Calculated properties

According to r²SCAN, Sc4AgGa2In (space group R-3m) (at 8 GPa) has a density of states within about 0.2 eV of the Fermi level of 0.717 states/eV per atom.
According to vdW-DF-cx, Zn$_2$InSb$_2$ (space group I4/mmm, no. 139) has a density of states within about 0.2 eV of the Fermi level of 0.348 states/eV per atom.
According to SOGGA, Au$_7$Cu$_2$In$_2$ (space group Immm, no. 71) has a density of states within about 0.4 eV of the Fermi level of 0.321 states/eV per atom.
According to r2SCAN+rVV10, Sn$_5$SiC$_4$ (space group R3m, no. 160) (under 8 GPa) (remark: doubtful: the k-mesh, or the interpolation on it, may be too coarse) has a density of states within about 0.2 eV of the Fermi level of 0.311 states/eV per atom.
At the r²SCAN level, Mg$_2$Hg$_6$S$_5$Se$_3$ (space group P3m1, no. 156) shows a volume of 27 Å³ per atom.
According to HSE, Pb6SiGeO2 (space group P4/mmm) (remark: doubtful) has a density of states within about 0.2 eV of the Fermi level of 0.155 states/eV per atom.
At the HSE level, Ir$_3$PdNi$_4$ (space group Pmm2, no. 25) shows a density of states within about 0.2 eV of the Fermi level of 0.801 states/eV per atom.
At the r²SCAN level, MoCu$_{12}$ (space group Im$\bar{3}$, no. 204) shows a density of states within about 0.4 eV of the Fermi level of 0.532 states/eV per atom.
According to GGA-PBEsol, Mn4Si7 (space group P-4c2) (+0.8% uniaxial strain along [001]) has a hole mass (harmonic mean over directions) of 1.947 m_e, an energy relative to the unstrained cell of 0.815 meV/atom and a uniaxial stress, positive in tension of 2.798 GPa.
At the PET-OMat-S (machine-learned potential) level, SrMg$_2$Ag$_4$ (space group I4/mmm, no. 139) shows a lowest optical phonon at the zone centre (negative if imaginary) of 64.63 cm⁻¹.
According to r²SCAN, Mg$_2$ScTiIr$_2$Zn$_2$ (space group P$\bar{4}$m2, no. 115) has an elastic constant C33 of 155.7 GPa, an elastic constant C44 of 79.53 GPa, a Poisson's ratio (Hill average) of 0.327, a longitudinal speed of sound in a polycrystal of 4.738 km/s, a transverse speed of sound in a polycrystal of 2.401 km/s and an elastic Debye temperature of 319.3 K.
According to WC, TiFe4In (space group F-43m) (+1.6% biaxial strain in the (111) plane) (remark: doubtful) has a density of states within about 0.2 eV of the Fermi level of 0.651 states/eV per atom, a spin polarisation near the Fermi level of 12.40 % and a largest spin moment on one atom of 1.829 μB.
At the MACE-MPA-0 (machine-learned potential) level, InAl$_5$As$_3$Bi$_3$ (space group P3m1, no. 156) shows a volume of 29 Å³ per atom.
According to r²SCAN, LaRuPb (space group P4/nmm, no. 129) has a density of 9.457 g/cm³, a mean distance to the nearest neighbour of 2.897 Å, a lattice constant a of 4.684 Å, a lattice constant c of 7.158 Å and a mean distance from the Pb site to its 4 nearest neighbours of 2.806 Å.
According to WC, Cd2SnHg3Te6 (space group Cm) (at 2 GPa) has a density of states within about 0.4 eV of the Fermi level of 0.330 states/eV per atom.
According to r²SCAN, TaTiCo$_3$Cu (space group R3m, no. 160) (+0.8% strain applied along the [0001] axis) has a mean transverse strain of -0.217 %.
At the HSE level, KNa2PO4 (space group I-42m) shows a calculated smallest direct gap of 6.430 eV.
At the HSE level, Cd$_5$HgO$_6$ (space group C2/m, no. 12) ((001)-plane biaxial strain: -0.8%) (remark: doubtful) shows a calculated band gap of 0.3 eV.
According to AM05, Cd2ZnSSe2 (space group Cmc21) has a mean electron effective mass of 0.10 electron masses.
According to PET-OMat-S (machine-learned potential), Cd3HgSe4 (space group Pmm2) has a formation energy of -0.5 eV per atom.
According to PET-OMAD-S (machine-learned potential), NbVReMoB$_4$ (space group Amm2, no. 38) ((100)-plane biaxial strain: +0.5%) has an energy relative to the unstrained cell of 0.736 meV/atom and a mean in-plane stress, positive in tension of 2.373 GPa.
At the DD-RSH-CAM level, BaSrMgS$_2$I$_2$ (space group I4mm, no. 107) shows a calculated band gap of 3.8 eV.
According to DD-PBE0, Mg$_2$YSbO$_6$ (space group R3, no. 146) has a calculated band gap of 6.1 eV.
According to MS1, RuGa2 (space group Fddd) (+0.5% biaxial strain in the (001) plane) has an energy relative to the unstrained cell of 2.014 meV/atom and a mean in-plane stress, positive in tension of 1.231 GPa.